Simulation summary

Ti2TaSn (P42/mmc), Mn substituting for Ti, 1 in 16 by r2SCAN+rVV10 (remark: doubtful: the cells may be in different spin or electronic states, so their differences needn't come from the stated change) -> DOS within ~0.4 eV of E_F 1.065 states/eV per atom, total magnetization of the cell 8.443 Bohr magnetons
La2GaAl4Si (No. 38) by PET-MAD-S 1.6 (machine-learned potential) -> compression modulus 58 GPa
ScAgZn2(110) surface (No. 225), 9.0 Å slab by GGA-PBEsol -> electron work function 4.04 eV
BaAgSeF (P4/nmm), (100) surface, 8.6 Å film by optPBE-vdW -> calculated electronic band gap 1.06 eV
Cs3TeO3F3 (No. 146), substitutional S on the F site, sublattice concentration 1/9 by HSE -> substitution energy 4.77 eV
CdZn2Te3 (No. 20), substitutional B on the Zn site (site 2 of 2), sublattice concentration 1/8 by GAM (remark: doubtful) -> total magnetization of the cell 0.108 Bohr magnetons, largest atomic spin magnetic moment 0.020 Bohr magnetons
Zr2Pt2GaBi (No. 122) by r2SCAN+D3(BJ)-ATM -> formation energy -1.00 eV per atom
NaBC(11-20) surface (No. 194), 5.6 Å slab by optB88-vdW -> calculated electronic band gap 1.07 eV
Pt2Au (P-3m1) by PET-OMat-S (machine-learned potential) -> formation energy 0.02 eV per atom
Zn7S3Se4 (No. 44) by GGA-PBEsol -> formation energy -0.72 eV per atom
ZrTiPt10 (No. 12) by r²SCAN -> volume 15.6 A^3/atom
Ca3Mn6S2I16 (No. 1), far configuration by PBEsol+DMFT -> largest lasting magnetic moment of any d shell in the paramagnetic regime 4.860 Bohr magnetons, maximum instantaneous local moment of a d shell 4.874 Bohr magnetons
Co3Zn (No. 166) by HISS -> calculated electronic band gap 0.00 eV
Ca2GaSi(010) surface (No. 38), 13.2 Å slab by r²SCAN -> surface energy σ 1.04 J/m2
Ti3TaNb2Ru6 (No. 164), neutral Ti-on-Nb antisite defect, 36-atom supercell by r²SCAN -> DOS within ~0.4 eV of E_F 0.975 states/eV per atom
MgY2Sc (P4mm), neutral Mg-on-Sc antisite, 32-atom cell, from the pure elements by r²SCAN -> formation enthalpy -0.05 eV